Calculated properties

r2SCAN ΔSCF predicts that an O atom (neighbours Ga at 1.98 Å (which has 5 O), In at 2.08 Å (4 O), In at 2.16 Å (6 O), In at 2.32 Å (7 O); 4.0 Å from the defect) at an O vacancy (charge +2; the missing O was bonded to 1 In, 2 Ga and 1 Zn; nearest metals Ga at 2.2 Å, Ga at 2.2 Å, In at 2.3 Å, Zn at 2.7 Å and In at 3.3 Å) in am-InGaZnO4 (remark: not checked against measurements; a learned potential made the glass; without the cell's charged background, about 0.2 eV higher per unit of positive charge) has an O 1s XPS binding energy shift vs. the mean over O atoms in the defect-free film of -0.19 eV.